First-principles data

1. AgCu<sub>3</sub>In<sub>4</sub>Te<sub>8</sub> (P1, #1), (-211) facet, top layer a half layer of Te, then 2 Te and, on the other side, top layer a half layer of Te, then AgCu<sub>3</sub>In<sub>4</sub>Te<sub>4</sub>: r²SCAN+rVV10 avg. surface energy γ<sub>s</sub> 0.54 J m-2, energy of the lowest unoccupied surface state below the CBM 0.30 eV, tensile surface stress averaged over both faces and all in-plane directions 0.6 N/m
2. MgTe<sub>1−x</sub>Se<sub>x</sub> (x = 0.378) (F-43m, #216), chemically disordered alloy: r²SCAN+rVV10 average Mg–Te nearest-neighbor distance 2.77 Å, average Mg–Se nearest-neighbor distance 2.60 Å
3. Ni3In (Pm-3m), (100) surface, ending in NiIn over 2 Ni and, on the other side, ending in 2 Ni over NiIn: DFT (r2SCAN) avg. surface energy γ<sub>s</sub> 1.81 J m-2, tensile surface stress averaged over both faces and all in-plane directions 1.7 N/m
4. CuBSe<sub>2</sub> (Pna2<sub>1</sub>, #33), As atom occupying a Se lattice site (AsSe), at (0.11, 0.14, 0.61) on Wyckoff site 4a, growth optimized to form this defect: r²SCAN with HSE06 band edges energy of defect formation with the Fermi level at the gap centre 0.29 eV
5. anti-Ruddlesden–Popper Ca<sub>4</sub>As<sub>2</sub>O (I4/mmm, #139), (001) facet, top layer Ca, then As, from the bulk band edges: hybrid DFT (HSE06) valence band maximum below the vacuum level 3.95 eV
6. 3R-MoTe2 (R3m), neutral Te vacancy, site 3a at 0 0 0.25, Te-rich: r²SCAN+rVV10 defect formation energy (no ionic relaxation) 3.10 eV, net moment change 0.0 Bohr magnetons
7. LaCuOS (P4/nmm), neutral S vacancy, S-rich: DFT (r2SCAN) defect formation energy (no ionic relaxation) 3.62 eV, net moment change 0.0 Bohr magnetons
8. In<sub>2</sub>ZrI<sub>6</sub> (R-3, #148): r²SCAN+rVV10 exfoliation energy per unit area 12.6 meV/Å², E<sub>exf</sub> 79 meV/atom, monolayer ionization energy 5.69 eV
9. MgCdO2 (Cm), interstitial H, in the growth that favours it most: r²SCAN with HSE06 band edges formation energy at the VBM for charge state +1 -1.41 eV, formation energy at the VBM for charge state 0 0.95 eV
10. β-nickelous oxalate, (010) facet, top layer 2 O, then C, from the bulk band edges: hybrid DFT (HSE06) EA 4.24 eV
11. fcc metallic silver, dilute Mg impurity: DFT (r2SCAN) (remark: it replaces Ag) solution energy relative to the elemental solute -0.49 eV, ΔH<sub>sol</sub> at saturation 0.03 eV, solute relaxation volume 0.7 Å³ per solute atom, E<sub>bind</sub> of the solute with its most strongly bound neighboring vacancy 0.00 eV
12. Rb<sub>2</sub>NaMoF<sub>6</sub> (Fm-3m, #225), (110) facet, top layer 2 F, then Rb<sub>2</sub>NaMoF<sub>2</sub>: r²SCAN+U shift of the outer F atoms toward the vacuum, relative to the slab midplane -0.16 Å